Compound & System & Theory & Remark & Result \\
\hline
a-In–Ga–Zn–O with cation ratio In:Ga:Zn = 2:3:1 & O vacancy with one H 4.0 Å away (charge 0; as H on metal; the missing O was bonded to 2 In and 2 Ga; the metals nearest to the vacant site are In at 1.7 Å, Zn at 1.8 Å, Ga at 2.2 Å, Ga at 3.2 Å and Ga at 3.6 Å) & HSE06 on r2SCAN geometries & not checked against measurements; a learned potential made the glass; it may ionize in a larger cell; this form is never the stable one in HSE06 & second-moment width √M$_{2}$ of the full In, Ga and H ESR hyperfine envelope 190.0 mT; rms EPR linewidth ΔB$_{rms}$ (whole pattern, In, Ga and H hyperfine structure, top-contributing nucleus left out) 28.3 mT; spin-density participation ratio normalised to a cell of about 170 atoms 0.046 \\
a-InGaZnO$_{4}$ (low density, 4.75 g/cc) & O vacancy holding one H (charge 0; as H on metal; the missing O was bonded to 3 In; nearest metals In at 1.8 Å, In at 2.0 Å, In at 2.2 Å, Zn at 3.1 Å and Zn at 3.3 Å) & LAK on r2SCAN geometries & not checked against measurements; a learned potential made the glass; it may ionize in a larger cell; this form is never the stable one in HSE06 & second-moment width √M$_{2}$ of the full In, Ga and H ESR hyperfine envelope 301.8 mT; rms EPR linewidth ΔB$_{rms}$ (whole pattern, In, Ga and H hyperfine structure, top-contributing nucleus left out) 150.5 mT; spin-density participation ratio normalised to a cell of about 170 atoms 0.053 \\
amorphous indium zinc oxide with an atomic In:Zn ratio of 1:5 & O vacancy with one H 2.7 Å away (charge 0; as H on metal; the missing O was bonded to 1 In and 2 Zn; the metals nearest to the vacant site are In at 1.7 Å, Zn at 2.2 Å, Zn at 2.5 Å, Zn at 2.6 Å and Zn at 3.1 Å) & HSE06 on r2SCAN geometries & not checked against measurements; a learned potential made the glass; this form is never the stable one in HSE06 & second-moment width √M$_{2}$ of the full In, Ga and H ESR hyperfine envelope 477.6 mT; rms EPR linewidth ΔB$_{rms}$ (whole pattern, In, Ga and H hyperfine structure, top-contributing nucleus left out) 2.1 mT; spin-density participation ratio normalised to a cell of about 150 atoms 0.035 \\
a-In–Ga–Zn–O with cation ratio In:Ga:Zn = 4:2:3 & O vacancy holding one H (charge 0; as H on metal; the missing O was bonded to 2 In and 2 Zn; nearest metals In at 1.9 Å, Zn at 2.2 Å, In at 2.3 Å, Zn at 2.3 Å and In at 3.3 Å) & r²SCAN & not checked against measurements; a learned potential made the glass; this form is never the stable one in HSE06 & second-moment width √M$_{2}$ of the full In, Ga and H ESR hyperfine envelope 376.8 mT; rms EPR linewidth ΔB$_{rms}$ (whole pattern, In, Ga and H hyperfine structure, top-contributing nucleus left out) 106.4 mT; spin-density participation ratio normalised to a cell of about 170 atoms 0.047 \\
a-In–Ga–Zn–O with cation ratio In:Ga:Zn = 4:1:1 & O vacancy (charge +1) & LAK on r2SCAN geometries & not checked against measurements; a learned potential made the glass; such forms are almost never the stable ones; most sites may ionize in a larger cell; some sites aren't minima in HSE06 & site-averaged root-mean-square width of the overall ESR hyperfine envelope from In, Ga and H nuclei (12 sites) 236.6 mT; minimum standard deviation of the full EPR spectrum due to In, Ga and H hyperfine coupling among 12 sites 48.8 mT; second-moment width √M$_{2}$ of the whole EPR spectrum from In, Ga and H hyperfine couplings (highest of 12 sites) 662.3 mT; 1σ spread over 12 sites in the rms width of the full EPR spectrum due to In, Ga and H hyperfine splittings 168.7 mT \\
amorphous Ga-Zn oxide (Ga:Zn = 2:1) & O vacancy (charge +1; the missing O was bonded to 2 Ga and 1 Zn; nearest metals Ga at 1.7 Å, Ga at 1.8 Å, Zn at 2.1 Å, Zn at 3.1 Å and Ga at 3.3 Å) & r²SCAN & not checked against measurements; a learned potential made the glass; this form is never the stable one in HSE06 & second-moment width √M$_{2}$ of the full In, Ga and H ESR hyperfine envelope 68.8 mT; rms EPR linewidth ΔB$_{rms}$ (whole pattern, In, Ga and H hyperfine structure, top-contributing nucleus left out) 20.0 mT; spin-density participation ratio normalised to a cell of about 170 atoms 0.043 \\
amorphous gallium zinc oxide with an atomic Ga:Zn ratio of 1:5 & O vacancy holding one H (charge 0; as H on metal; the missing O was bonded to 1 Ga and 2 Zn; nearest metals Ga at 1.8 Å, Zn at 1.9 Å, Zn at 1.9 Å, Zn at 3.2 Å and Zn at 3.3 Å) & LAK on r2SCAN geometries & not checked against measurements; a learned potential made the glass; it may ionize in a larger cell; this form is never the stable one in HSE06 & second-moment width √M$_{2}$ of the full In, Ga and H ESR hyperfine envelope 144.9 mT; rms EPR linewidth ΔB$_{rms}$ (whole pattern, In, Ga and H hyperfine structure, top-contributing nucleus left out) 3.0 mT; spin-density participation ratio normalised to a cell of about 150 atoms 0.030 \\
amorphous gallium zinc oxide with an atomic Ga:Zn ratio of 5:1 & O vacancy with two H 3.8 and 4.0 Å away (charge +1; as unbonded H and H on metal; the missing O was bonded to 3 Ga; the metals nearest to the vacant site are Ga at 1.7 Å, Ga at 2.1 Å, Ga at 2.5 Å, Ga at 3.0 Å and Ga at 3.4 Å) & HSE06 on r2SCAN geometries & not checked against measurements; a learned potential made the glass; this form is never the stable one in HSE06 & second-moment width √M$_{2}$ of the full In, Ga and H ESR hyperfine envelope 23.5 mT; rms EPR linewidth ΔB$_{rms}$ (whole pattern, In, Ga and H hyperfine structure, top-contributing nucleus left out) 4.5 mT; spin-density participation ratio normalised to a cell of about 170 atoms 0.016 \\
amorphous In-Ga-Zn oxide (In:Ga:Zn = 3:1:2) & O vacancy with one H 2.2 Å away (charge 0; as H on metal; the missing O was bonded to 2 In and 1 Ga; the metals nearest to the vacant site are Ga at 1.7 Å, In at 2.0 Å, In at 2.4 Å, Ga at 3.4 Å and Zn at 3.5 Å) & r²SCAN & not checked against measurements; a learned potential made the glass; this form is never the stable one in HSE06 & second-moment width √M$_{2}$ of the full In, Ga and H ESR hyperfine envelope 98.9 mT; rms EPR linewidth ΔB$_{rms}$ (whole pattern, In, Ga and H hyperfine structure, top-contributing nucleus left out) 38.6 mT; spin-density participation ratio normalised to a cell of about 170 atoms 0.037 \\
amorphous indium gallium oxide with an atomic In:Ga ratio of 1:5 & O vacancy (charge +1) & r²SCAN & not checked against measurements; a learned potential made the glass; such forms are almost never the stable ones; some sites may ionize in a larger cell; some sites aren't minima in HSE06 & site-averaged root-mean-square width of the overall ESR hyperfine envelope from In, Ga and H nuclei (27 sites) 147.1 mT; minimum standard deviation of the full EPR spectrum due to In, Ga and H hyperfine coupling among 27 sites 51.5 mT; second-moment width √M$_{2}$ of the whole EPR spectrum from In, Ga and H hyperfine couplings (highest of 27 sites) 690.6 mT; 1σ spread over 27 sites in the rms width of the full EPR spectrum due to In, Ga and H hyperfine splittings 138.9 mT \\
amorphous Ga-Zn oxide (Ga:Zn = 1:1) & O vacancy holding one H (charge 0; as H on metal; the missing O was bonded to 3 Ga; nearest metals Ga at 1.6 Å, Ga at 2.0 Å, Ga at 2.1 Å, Zn at 3.2 Å and Zn at 3.3 Å) & LAK on r2SCAN geometries & not checked against measurements; a learned potential made the glass; it may ionize in a larger cell; this form is never the stable one in HSE06 & second-moment width √M$_{2}$ of the full In, Ga and H ESR hyperfine envelope 79.7 mT; rms EPR linewidth ΔB$_{rms}$ (whole pattern, In, Ga and H hyperfine structure, top-contributing nucleus left out) 40.2 mT; spin-density participation ratio normalised to a cell of about 160 atoms 0.050 \\
a-In–Ga–Zn–O with cation ratio In:Ga:Zn = 1:3:2 & O vacancy holding one H (charge 0; as H on metal; the missing O was bonded to 1 In and 2 Ga; nearest metals Ga at 1.7 Å, In at 2.2 Å, Ga at 2.8 Å, Ga at 2.8 Å and Ga at 3.3 Å) & LAK on r2SCAN geometries & not checked against measurements; a learned potential made the glass; this form is never the stable one in HSE06 & second-moment width √M$_{2}$ of the full In, Ga and H ESR hyperfine envelope 144.8 mT; rms EPR linewidth ΔB$_{rms}$ (whole pattern, In, Ga and H hyperfine structure, top-contributing nucleus left out) 7.2 mT; spin-density participation ratio normalised to a cell of about 170 atoms 0.026 \\
amorphous indium gallium oxide with an atomic In:Ga ratio of 2:1 & O vacancy holding one H (charge 0; as H on metal; the missing O was bonded to 2 In and 2 Ga; nearest metals In at 1.8 Å, Ga at 2.1 Å, In at 2.5 Å, Ga at 2.9 Å and In at 3.0 Å) & r²SCAN & not checked against measurements; a learned potential made the glass; it may ionize in a larger cell; this form is never the stable one in HSE06 & second-moment width √M$_{2}$ of the full In, Ga and H ESR hyperfine envelope 345.1 mT; rms EPR linewidth ΔB$_{rms}$ (whole pattern, In, Ga and H hyperfine structure, top-contributing nucleus left out) 115.0 mT; spin-density participation ratio normalised to a cell of about 180 atoms 0.051 \\